First-principles data

FeCo6Al5 (Cmmm), (010) face by RPBE -> RPBE molecular adsorption energy of N2 -0.35 eV